HfZrO4 [Pc, #7], Si replacing Hf (SiHf), polar orthorhombic phase, Hf and Zr in alternate (001) planes, charge +1, spin 1/2, about C1 symmetry, nucleus: O with 1 Si at 1.62 Å, 1 Zr at 2.33 Å and 1 Hf at 2.35 Å, 2.95 Å from the atom with the most spin; DD-PBE0 on HSE06 geometries; isotropic ¹⁷O hyperfine constant A_iso -3.03 MHz; ¹⁷O axial hyperfine parameter b with A∥ = a + 2b -2.52 MHz; oxygen-17 quadrupole coupling constant (QCC) -4.03 MHz; net spin within the atom's Voronoi cell 0.013 electrons
H-precovered Si(001)-(2×1), reaction site excepted, with one Sn atom as the nearest non-bonded top-layer neighbour of like type, reaction SiH2Cl2(g) → SiH2Cl* + Cl* (dissociative adsorption) at the two atoms of one dimer (bare Si and bare Si), 2.36 nm² surface cell; transition-state theory on r2SCAN+rVV10 (remark: this method missed its lab check on barriers); decadic logarithm of the rate per available site in 1/s, from the gas phase over the barrier, at 1 Torr and 400 °C 3.2; decadic logarithm of the rate per available site in 1/s, from the gas phase over the barrier, at 1 Torr and 600 °C 2.8; decadic logarithm of the rate per available site in 1/s, from the gas phase over the barrier, at 1 Torr and 800 °C 2.6; decadic logarithm of the rate per available site in 1/s, from the gas phase over the barrier, at 1 Torr and 1000 °C 2.5; lg(k/s⁻¹), adsorbed state → TS, at 400 °C 11.5; lg(k/s⁻¹), adsorbed state → TS, at 600 °C 11.5
gas-phase reaction SiCl3(NEtMe) → SiCl2(NEtMe) + Cl; ωB97M-V//PBE0-D3(BJ); BDE at 298 K 468.7 kJ/mol; reaction free energy at 298 K and 1 bar 426 kJ/mol; reaction free energy at 500 K and 1 bar 397 kJ/mol; reaction free energy at 700 K and 1 bar 368 kJ/mol
gaseous BBr2I, name: dibromoiodoborane; ωB97X-D3(BJ); B–Br distance (center to ligand) 1.891 Å; d(B–I) 2.100 Å; Br–B–Br interatomic angle 120 deg; bond angle ∠(Br–B–I) 120 deg
aqueous oxidation of the Si-Si bond of Si(SiH3)F2-SiH3 (a cluster model of silicon) by H2O2 with H3O⁺, 3 extra explicit H2O, preassociated etchant at 1 mol/L, multistep oxidation; ωB97M-V/SMD//B3LYP-D4 (remark: this method missed its lab check); gas-phase electronic contribution to ΔG‡ at 25 °C 94.7 kJ/mol; implicit-solvent correction to the activation free energy at 25 °C -65.8 kJ/mol; ZPE part of the Gibbs barrier (25 °C) 1.1 kJ/mol; thermal enthalpy contribution to ΔG‡ at 25 °C -0.8 kJ/mol; contribution of the entropy of activation to ΔG‡ at 25 °C (−TΔS‡) 54.2 kJ/mol
reaction in which aqueous acid, as H3O⁺, hydrolyzes the Ti–N bond of a Ti(OH)3-NHTi(OH)3 cluster mimicking an oxidized titanium nitride surface, 1 M etchant, +3 explicit H2O, hydrolytic cleavage; ωB97M-V/SMD//B3LYP-D4 (remark: this method missed its lab check; includes the metal's uptake of water; the metal may hold too few waters; forms with a further bridge, which can be much lower, were left out); Gibbs free energy of the reactant complex relative to the separated reactants at 25 °C -35.8 kJ/mol; Gibbs energy of activation Δ‡G from separated reactants (titanium–nitrogen bond cleavage, T = 25 °C) -11.5 kJ/mol; Gibbs free energy change from the separated reactants to the product complex at 25 °C -83.3 kJ/mol
H2O2 on Ni(111); r2SCAN+rVV10//rev-vdW-DF2 (remark: the same calculation in rev-vdW-DF2 missed its lab check); adsorption energy, with more negative values meaning stronger binding -0.72 eV; reaction energy of formation from gaseous H2O and gaseous H2 2.91 eV
beta-Si3N4, complex formed by the N vacancy and Al replacing Si (VN–AlSi), charge +2, on the N site with 3 Si at 1.73 Å, atom: Al with 3 N at 1.76 Å, part of the defect; r2SCAN; ground-state Bader charge of Al 2.38 e
Mo(110) (clean surface), S atom (in CH3OS; bonded to O and C, and to 2 Mo of the surface) of reacted MeSO3H (split into CH3OS (on Mo), O (on Mo) and OH (on Mo)), coverage = 0.89/nm2; r2SCAN ΔSCF on r2SCAN+rVV10 geometries (remark: not checked against measurements; other products may be lower); core-level S 2p3/2 binding-energy shift (relative to S bonded to 3 O and C in gaseous MeSO3H, after adding the adsorbate-free surface's work function) -5.85 eV; initial-state part of the S 2p3/2 shift (relative to S bonded to 3 O and C in gaseous MeSO3H, after adding the adsorbate-free surface's work function) -2.09 eV; final-state (screening) part of the S 2p3/2 shift (relative to S bonded to 3 O and C in gaseous MeSO3H, after adding the adsorbate-free surface's work function) -3.76 eV
the reaction Co(acac)* → Co(CH3C(O)CHC(CH2)O)* + H* on Al/Co-terminated CoAl(110), acac: acetylacetonate; optB88-vdW//rev-vdW-DF2 (remark: the same calculation in rev-vdW-DF2 missed its lab check; the program warned about an electronic state); E_TS − E_IS, with the adsorbed reactant as initial state 0.84 eV
bare Ru(0001), C atom (bonded to 2 H and O, and to Ru of the surface) of intact adsorbed HCHO, coverage 0.99 per nm²; r2SCAN ΔSCF on r2SCAN+rVV10 geometries; C 1s binding energy (referenced to the Fermi level, calibrated to one measured line) 284.17 eV
bixbyite In2O3, Mn replacing In (MnIn), lowest-energy configuration for each charge state; HSE06 (remark: its two charges lie on unlike sites or axes; not checked against measurements); (+/0) charge transition level above the VBM 1.87 eV; pressure derivative of the (+1/0) level position above the valence-band maximum 30 meV/GPa; pressure coefficient of E_C − ε(+1/0) 7 meV/GPa
D011 Al3Ni, r2SCAN-relaxed structure, c < a < b; PBEsol; areal ballistic conductance for transport normal to the (111) plane 0.501 ×10¹⁵ S/m²
isolated Sr atom on a suspended pristine 1T-PtSe2 monolayer; r2SCAN+rVV10 (remark: not checked against measurements; may not be converged); activation energy for penetration of the sheet from the site where it lands 3.01 eV
N on O's site in amorphous In-Ga-Zn oxide (In:Ga:Zn = 3:1:1), at an O site originally bonded to Ga at 1.87 Å, In at 2.18 Å, In at 2.25 Å, In at 2.30 Å, Fermi level at the conduction band minimum, against ½N2 and ½O2; HISS (remark: a learned potential made the glass; not checked against measurements, and a related check on crystals missed; a single hole may be bound too weakly; one site in one model); E^f (q = 0) 5.11 eV
reaction WOF4(g) + 5 SiH2Cl2(g) → WSi2(s) + 2 SiF2(g) + SiO(g) + 10 HCl(g); RPBE//rev-vdW-DF2 (remark: this method missed its lab check, putting depositions too far uphill); ΔE_elec of reaction 7.86 eV; ΔG at 200 °C with each gas at 1 bar 3.17 eV; ΔG at 300 °C with each gas at 1 bar 2.25 eV; ΔG at 400 °C with each gas at 1 bar 1.34 eV